DFT results

TaMo₃N₆ [P6₃/mcm], rich: N; DFT-r2SCAN; surface energy of the most stable facet and termination in the N-rich limit 1.94 J/m^2; electron work function for the energetically most favorable surface orientation and termination in the nitrogen-rich limit 4.81 eV
Zr₃B₂N₂ [P6₃/mmc], rich: N; DFT-r2SCAN; surface energy of the most stable facet and termination in the N-rich limit 2.24 J/m^2; electron work function for the energetically most favorable surface orientation and termination in the nitrogen-rich limit 3.73 eV
TaW₃N₆ [P6₃/mcm], rich: N; DFT-r2SCAN; surface energy of the most stable facet and termination in the N-rich limit 2.12 J/m^2
Au2Ta4N3 [P63/mmc], rich: N; DFT-r2SCAN; surface energy of the most stable facet and termination in the N-rich limit 0.73 J/m^2; electron work function for the energetically most favorable surface orientation and termination in the nitrogen-rich limit 4.68 eV
Ti2TaRe5N12 [Amm2], rich: N; DFT-r2SCAN; surface energy of the most stable facet and termination in the N-rich limit 1.65 J/m^2
Ta3W12MoN24 [P-31m], rich: N; DFT-r2SCAN; surface energy of the most stable facet and termination in the N-rich limit 1.68 J/m^2; electron work function for the energetically most favorable surface orientation and termination in the nitrogen-rich limit 7.64 eV
Nb₂WRe₅N₁₂ [Cm]; DFT-r2SCAN; surface energy of the most stable facet and termination in the N-rich limit 1.56 J/m^2; electron work function for the energetically most favorable surface orientation and termination in the nitrogen-rich limit 6.10 eV
Al₄W₅ReN₁₂ [Amm2], rich: N; DFT-r2SCAN; surface energy of the most stable facet and termination in the N-rich limit 1.37 J/m^2; electron work function for the energetically most favorable surface orientation and termination in the nitrogen-rich limit 4.77 eV
AlTi₇N₈ [Fm3̄m]; DFT-r2SCAN; surface energy of the most stable facet and termination in the N-rich limit 1.32 J/m^2; electron work function for the energetically most favorable surface orientation and termination in the nitrogen-rich limit 3.11 eV
Zr4N5Te [P-3m1], rich: N; DFT-r2SCAN; surface energy of the most stable facet and termination in the N-rich limit 0.18 J/m^2; electron work function for the energetically most favorable surface orientation and termination in the nitrogen-rich limit 5.55 eV
PdAuRe₂N₄ [Pmmm]; DFT-r2SCAN; surface energy of the most stable facet and termination in the N-rich limit 0.78 J/m^2